According to DFT-PBEsol, Ta substituting for Co in cobalt monosilicide [P213] (remark: it's magnetic in only some functionals) has a local magnetic moment of the Ta defect atom, positive when parallel to the cell's total moment of 0.00 μ_B.